BiZnSbO (P4/nmm), on the lattice of YZnSbO by mBEEF → DOS within ~0.2 eV of EF 0.153 states/eV per atom
In2Ga3Al2P7 (No. 160), +0.75% uniaxial strain along [1-100] by HSE06 → calculated minimum vertical band gap 1.929 eV
Hf2Ta3Sb4 (Cm) by r2SCAN-L → DOS within ~0.2 eV of EF 0.590 states/eV per atom
Al2Ti2O7 (No. 227) by r²SCAN → ΔHf -2.8 eV per atom
chalcopyrite CuGaS2 (No. 122), +1.5% uniaxial strain along [100], other dimensions held by r²SCAN (remark: doubtful: two programs disagree under PBEsol) → total energy per atom referenced to zero strain 1.344 meV atom⁻¹
Cu2ZnGa2S5 (Cm) by GGA-PBEsol → hole effective mass mh* harmonically averaged over directions 0.666 m_e
Lu5HfN6 (No. 12), on the lattice of Sc5HfN6 by GGA-PBEsol → DOS within ~0.4 eV of EF 0.103 states/eV per atom
GeSnO3 (No. 221) by r²SCAN (remark: doubtful: two programs disagree under PBEsol) → refractive index at 589 nm 2.818
HgZn4Te5 (No. 160), +2% uniaxial strain along [0001], other dimensions held by GGA-PBEsol → calculated minimum vertical band gap 0.286 eV
WCu5 (No. 189), on the lattice of WNi5 by v2-sregTM → DOS within ~0.2 eV of EF 0.320 states/eV per atom
Y4Sb3Bi (No. 69) by HSE06 → DOS within ~0.4 eV of EF 0.088 states/eV per atom
Nb3CrN4 (No. 166) by SevenNet-l3i5 (machine-learned potential) → B0 282 GPa
CaO6I2 (C2/c) by DD-r2SCANH → calculated minimum vertical band gap 5.975 eV
NiSiP2 (No. 115), +1% biaxial strain in the (001) plane by PBEsol+DMFT → largest screened d-shell local moment in the paramagnetic phase 0.094 μ_B, highest instantaneous on-site magnetic moment of the d electrons 1.023 μ_B, quasiparticle mass enhancement 1.234
V2Pd (No. 65) by PET-OMAD-S (machine-learned potential) → B0 196 GPa
Sc6AlGaO2 (No. 69), -0.5% uniaxial strain along [010] by GGA-PBEsol → atomic volume 16 Å³ per atom
ε1-Cu3Ge (Pmmn), +2% uniaxial strain along [100], other dimensions held by r²SCAN → DOS within ~0.2 eV of EF 0.263 states/eV per atom, total energy per atom referenced to zero strain 2.933 meV atom⁻¹, uniaxial tensile stress (negative in compression) 4.107 GPa
alpha-CF4 (C2/c), at 0.5 GPa by DSH → calculated minimum vertical band gap 17.61 eV
HfTaW2C4 (No. 12), -0.8% biaxial strain in the (001) plane by PET-OMat-S (machine-learned potential) → total energy per atom referenced to zero strain 2.993 meV atom⁻¹, mean in-plane normal stress in the tension-positive convention -5.400 GPa
KZn4Bi3 (P4/mmm) by HSE06 → calculated bandgap energy 0.0 eV
NbIr2Co (No. 40) by GGA-PBEsol → Debye temperature derived from elastic moduli 447.2 K
Sc2MnFeIr2Al2 (No. 115) by GGA-PBEsol → DOS within ~0.2 eV of EF 0.638 states/eV per atom, degree of spin polarisation around EF -50.76 %, largest atomic spin magnetic moment 2.935 μ_B, magnetocrystalline anisotropy per atom (positive favours an easy axis over an easy plane) 0.086 meV atom⁻¹, magnetocrystalline anisotropy energy per unit volume (positive values favor an easy axis) 0.959 MJ/m³, orbital magnetic moment of the most magnetic element 0.085 μ_B
InAlO3 (R3c) by LDA (remark: doubtful: it includes the strain energy of another functional's geometry) → ΔHf -2.7 eV per atom
CI2Se4 (No. 33) by r2SCAN+rVV10 (remark: doubtful: it includes the strain energy of another functional's geometry) → ΔHf 0.1 eV per atom
CGe13Si2 (No. 156), -1% biaxial strain in the (0001) plane by GFN1-xTB (tight binding) → atomic volume 22 Å³ per atom
Ta2SiC (No. 194) by PET-MAD-S 1.6 (machine-learned potential) → B0 201 GPa
CuCr5Se8 (No. 216) by r²SCAN → DOS within ~0.4 eV of EF 0.278 states/eV per atom, degree of spin polarisation around EF 89.14 %, largest atomic spin magnetic moment 3.575 μ_B
Ru3Pt2NiAl2 (No. 123) by r²SCAN → cell length a 2.774 Å, c-axis lattice parameter 14.02 Å, crystal density 12.41 g/cm³, average distance from each atom to its closest neighbor 2.600 Å, minimum distance from Ru to its nearest neighbors 2.571 Å, longest Ru bond length in the first coordination shell 2.774 Å
LaCuPb (No. 186), +1.5% biaxial strain in the (10-10) plane by GGA-PBEsol → DOS within ~0.2 eV of EF 0.208 states/eV per atom, total energy per atom referenced to zero strain 3.873 meV atom⁻¹, mean in-plane normal stress in the tension-positive convention 1.638 GPa
Sc3TiSn2N2 (No. 156), -0.8% biaxial strain in the (0001) plane by r²SCAN → cell length a 3.220 Å, c-axis lattice parameter 14.28 Å, crystal density 5.803 g/cm³, average distance from each atom to its closest neighbor 2.393 Å, minimum distance from N to its nearest neighbors 2.147 Å, longest N bond length in the first coordination shell 2.216 Å
Ba3Mo2O9 (No. 166) by GGA-PBEsol → atomic volume 14 Å³ per atom
Ta2MoOs (No. 225), +4.5% biaxial strain in the (111) plane, other dimensions held by r²SCAN → average distance from each atom to its closest neighbor 2.763 Å, minimum distance from Os to its nearest neighbors 2.767 Å, longest Os bond length in the first coordination shell 2.874 Å